amorphous In-Ga oxide (In:Ga = 2:1), metal with a share of the trapped electrons at an O vacancy holding one H (charge -1; with two electrons trapped on metals) / HSE06 on r²SCAN geometries (remark: such values missed their lab check; a learned potential made the glass; most sites may ionize in a larger cell; some sites aren't minima in HSE06; some sites include a lasting rearrangement of the glass; most sites are probably less stable than at charge +1) / size of the quadrupole coupling C_Q of ⁷¹Ga (mean over 16 sites where that is Ga) 18.1 MHz / size of the quadrupole coupling C_Q of ⁷¹Ga (lowest of 16 sites where that is Ga) 9.3 MHz / size of the quadrupole coupling C_Q of ⁷¹Ga (highest of 16 sites where that is Ga) 30.8 MHz / scatter (1σ) of the size of the quadrupole coupling C_Q of ⁷¹Ga (over 16 sites where that is Ga) 5.7 MHz / size of the quadrupole coupling C_Q of ⁷¹Ga (mean over the 11 sites where it's bonded to 3 O) 18.8 MHz / size of the quadrupole coupling C_Q of ⁷¹Ga (mean over the 4 sites where it's bonded to 4 O) 17.4 MHz
amorphous InGaO_x (In/Ga = 1/2), metal with a share of the trapped electrons at an O vacancy (charge 0) / DFT (r2SCAN) (remark: such values missed their lab check; a learned potential made the glass; some sites may ionize in a larger cell; some sites include a lasting rearrangement of the glass) / size of the quadrupole coupling C_Q of ⁷¹Ga (mean over 38 sites where that is Ga) 20.5 MHz / size of the quadrupole coupling C_Q of ⁷¹Ga (lowest of 38 sites where that is Ga) 6.5 MHz / size of the quadrupole coupling C_Q of ⁷¹Ga (highest of 38 sites where that is Ga) 34.8 MHz / scatter (1σ) of the size of the quadrupole coupling C_Q of ⁷¹Ga (over 38 sites where that is Ga) 7.3 MHz / size of the quadrupole coupling C_Q of ⁷¹Ga (mean over the 32 sites where it's bonded to 3 O) 21.5 MHz / size of the quadrupole coupling C_Q of ⁷¹Ga (mean over the 6 sites where it's bonded to 4 O) 14.7 MHz
amorphous GaZnO_x (Ga/Zn = 1/1), metal with a share of the trapped electrons at an O vacancy holding one H (charge -1; with two electrons trapped on metals) / LAK on r²SCAN geometries (remark: such values missed their lab check; a learned potential made the glass; some sites include a lasting rearrangement of the glass) / size of the quadrupole coupling C_Q of ⁷¹Ga (mean over 29 sites where that is Ga) 26.2 MHz / size of the quadrupole coupling C_Q of ⁷¹Ga (lowest of 29 sites where that is Ga) 13.4 MHz / size of the quadrupole coupling C_Q of ⁷¹Ga (highest of 29 sites where that is Ga) 51.8 MHz / scatter (1σ) of the size of the quadrupole coupling C_Q of ⁷¹Ga (over 29 sites where that is Ga) 8.1 MHz / size of the quadrupole coupling C_Q of ⁷¹Ga (mean over the 6 sites where it's bonded to 2 O and 1 H) 27.0 MHz / size of the quadrupole coupling C_Q of ⁷¹Ga (mean over the 21 sites where it's bonded to 3 O) 26.2 MHz
amorphous 3:1:1 indium-gallium-zinc oxide, nearest metal to an H on metal at an O vacancy holding one H (charge -1; with two electrons trapped on metals) / LAK on r²SCAN geometries (remark: such values missed their lab check; a learned potential made the glass; most sites may ionize in a larger cell; some sites include a lasting rearrangement of the glass; most sites are probably less stable than at charge +1) / size of the quadrupole coupling C_Q of ⁷¹Ga (mean over 5 sites where that is Ga) 17.6 MHz / size of the quadrupole coupling C_Q of ⁷¹Ga (lowest of 5 sites where that is Ga) 12.9 MHz / size of the quadrupole coupling C_Q of ⁷¹Ga (highest of 5 sites where that is Ga) 25.4 MHz / scatter (1σ) of the size of the quadrupole coupling C_Q of ⁷¹Ga (over 5 sites where that is Ga) 4.9 MHz
amorphous InGaO_x (In/Ga = 1/5), metal with a share of the trapped electrons at an O vacancy holding one H (charge -1; with two electrons trapped on metals) / LAK on r²SCAN geometries (remark: such values missed their lab check; a learned potential made the glass; some sites may ionize in a larger cell; some sites aren't minima in HSE06; some sites include a lasting rearrangement of the glass; most sites are probably less stable than at charge +1) / size of the quadrupole coupling C_Q of ⁷¹Ga (mean over the 6 sites where it's bonded to 4 O) 18.2 MHz
a-InGaZnO$_4$ at a low density of 5.53 g/cm³, metal with a share of the trapped electrons at an O vacancy holding one H (charge -1; with two electrons trapped on metals) / HSE06 on r²SCAN geometries (remark: such values missed their lab check; a learned potential made the glass; some sites may ionize in a larger cell; some sites include a lasting rearrangement of the glass; most sites are probably less stable than at charge +1) / size of the quadrupole coupling C_Q of ⁷¹Ga (mean over 5 sites where that is Ga) 24.5 MHz / size of the quadrupole coupling C_Q of ⁷¹Ga (lowest of 5 sites where that is Ga) 18.2 MHz / size of the quadrupole coupling C_Q of ⁷¹Ga (highest of 5 sites where that is Ga) 31.1 MHz / scatter (1σ) of the size of the quadrupole coupling C_Q of ⁷¹Ga (over 5 sites where that is Ga) 5.0 MHz
amorphous In-Ga-Zn oxide (In:Ga:Zn = 2:1:1), metal with a share of the trapped electrons at an O vacancy (charge 0) / DFT (r2SCAN) (remark: such values missed their lab check; a learned potential made the glass; some sites may ionize in a larger cell) / size of the quadrupole coupling C_Q of ⁷¹Ga (highest of 21 sites where that is Ga) 31.3 MHz / scatter (1σ) of the size of the quadrupole coupling C_Q of ⁷¹Ga (over 21 sites where that is Ga) 5.2 MHz / size of the quadrupole coupling C_Q of ⁷¹Ga (mean over the 18 sites where it's bonded to 3 O) 19.9 MHz / size of the quadrupole coupling C_Q of ⁷¹Ga (mean over the 3 sites where it's bonded to 4 O) 16.3 MHz